Formula & Space group & Case & measured & Theory & Remark & Result \\
\hline
MgTe₆Zn₅ & P3m1, trigonal & - & - & GLLB-SC & - & conduction-band effective mass 0.11 m₀ \\
NbRu3 & Pmm2 & - & NbRu3 (phase not stated): band gap = 0 eV (a metal, no gap) & r2SCAN+SOC & - & theoretical Eg 0.0 eV \\
B₂BaRh₃ & P6/mmm, hexagonal & +2% (0001) biaxial strain & - & r2SCAN meta-GGA & - & a-axis length 5.857 Å; unit-cell parameter c 2.931 Å; volumetric mass density 8.918 g/cm³; average distance from each atom to its closest neighbor 2.353 Å; minimum distance from Rh to its nearest neighbors 2.238 Å; d_max from Rh to its first coordination shell 2.238 Å \\
AgSe₃Ta & Cmcm, orthorhombic & - & - & DFT (PBEsol) & without LO-TO splitting & highest Γ-point phonon frequency 247 1/cm \\
COS & R3m & - & - & r2SCAN+D3(BJ) & - & theoretical Eg^dir 5.217 eV \\
Pb2CdS2Se & Cm & +3% biaxial strain in the (001) plane, other dimensions held & - & mBEEF & - & E_strain 6.899 meV atom⁻¹; mean biaxial stress (tension positive) 1.311 GPa \\
Sn3SiGe4 & R3m & - & - & r2SCAN meta-GGA & - & DOS within ~0.2 eV of EF 0.110 states/eV per atom \\
MoAu2Ag & P4/mmm & - & - & DFT (PBEsol) & - & elastic Debye temperature θD 244.6 K \\
Ca₂SiO₄ (dicalcium silicate) & P2₁/m, monoclinic & - & Ca2SiO4 (larnite): refractive index = 1.715 (at 589 nm, single tabulated value) & r2SCAN meta-GGA & - & lowest zone-center optical phonon frequency (negative if imaginary) -73.35 1/cm; average ε∞ 2.972; zero-frequency electronic refractive index (directional average) 1.724 \\
PtS₃Se₃Sn₂ & P1, triclinic & - & - & rVV10 & - & theoretical Eg 0.7 eV \\
InMgRh₂ & Fm-3m, cubic & - & - & PET-OMAD-S (machine-learned potential) & - & Hill shear modulus 74.22 GPa; E_VRH 190.2 GPa; elastic stiffness constant C11 219.6 GPa; elastic stiffness constant C12 107.9 GPa; elastic stiffness constant C44 89.78 GPa; Hill-averaged Poisson ratio 0.281 \\
SrIr2O6 & P-31m & +3.6% shear strain between [11-20] and [1-100] & - & SevenNet-0 (machine-learned potential) & - & lowest zone-center optical phonon frequency (negative if imaginary) 90.97 1/cm \\
NbO₇Sc₂V & Cm, monoclinic & - & - & TPSS & - & largest on-site spin moment 1.615 Bohr magnetons \\
ordered Sn₀.₂₅Si₀.₇₅O₂ & C2/m, monoclinic & same cell size and shape as GeSi₃O₈ & - & r2SCAN meta-GGA & - & average distance from each atom to its closest neighbor 1.759 Å; mean bond length between the Sn site and its 6 nearest neighbours 1.960 Å \\
AlRuW₂ & Cmmm, orthorhombic & - & - & LDA (VWN) & - & DOS within ~0.2 eV of EF 0.818 states/eV per atom \\
AlSc₃Si₂ & Immm, orthorhombic & - & - & DFT-LDA & without LO-TO splitting & highest Γ-point phonon frequency 377 1/cm \\
BaB2HfO6 & R-3 & +2% uniaxial strain along [11-20] & - & HSE06 hybrid DFT & without LO-TO splitting & highest Γ-point phonon frequency 1275 1/cm \\
Ca₂GaPdRh & Imm2, orthorhombic & - & - & r2SCAN meta-GGA & - & volume per atom 21 Å³ per atom \\
AsNbOs & F-43m, cubic & - & - & RPA@r2SCAN & - & enthalpy of formation -0.3 eV per atom \\
YInF6 & Fm-3m & - & - & r2SCAN meta-GGA & without LO-TO splitting & highest Γ-point phonon frequency 618 1/cm \\
K2SeS & P63mc & +4.5% biaxial strain in the (0001) plane & - & r2SCAN meta-GGA & - & a-axis length 5.393 Å; unit-cell parameter c 10.74 Å; volumetric mass density 2.324 g/cm³; average distance from each atom to its closest neighbor 2.830 Å; minimum distance from S to its nearest neighbors 2.291 Å; d_max from S to its first coordination shell 2.291 Å \\
CaClI & C2/m & +3% uniaxial strain along [001] & - & HISS & - & theoretical Eg^dir 5.793 eV \\
BiNbTiV & I4/mmm, tetragonal & +1% equibiaxial strain in (100), other strain components zero & - & r2SCAN meta-GGA & - & lowest zone-center optical phonon frequency (negative if imaginary) 70.68 1/cm \\
Hf2FeCu & Fm-3m & - & - & DFT (PBEsol) & - & compression modulus 160 GPa \\
AsFeNb & F-43m, cubic & - & - & r2SCAN meta-GGA & - & enthalpy of formation -0.5 eV per atom \\
w-boron nitride & - & applied [11-20]–[1-100] shear of +0.75% & - & DFT (PBEsol) & - & lowest zone-center optical phonon frequency (negative if imaginary) 468.2 1/cm \\
CaPdRuSiGe & C2221 & - & - & r2SCAN meta-GGA & - & DOS within ~0.4 eV of EF 0.377 states/eV per atom; highest Γ-point phonon frequency of the simulation cell 366.4 1/cm; enthalpy of mixing ΔH_mix from the I-4m2 end members CaPdRuGe₂ and CaPdRuSi₂ -4.512 meV atom⁻¹ \\
PtS & P42/m & -1.5% uniaxial strain along [110] & - & GFN1-xTB (tight binding) & without LO-TO splitting & highest Γ-point phonon frequency 373 1/cm \\
MoAl2Cu & Pmmm & - & - & DFT (PBEsol) & - & lowest zone-center optical phonon frequency (negative if imaginary) 123.4 1/cm \\
1T-tantalum diselenide & P-3m1, trigonal & -1.6% strain applied along the [11-20] axis & - & rVV10 & without LO-TO splitting & highest Γ-point phonon frequency 253 1/cm \\
antiperovskite ILi₃O & - & - & - & OFR2 & - & harmonic average of the effective mass of holes over crystal directions 0.939 m₀ \\
LaMn₃Ti₂ & P4/mmm, tetragonal & - & - & DFT (PBEsol) & - & shear sound speed (polycrystalline) 2.164 km s⁻¹; elastic Debye temperature θD 288.9 K \\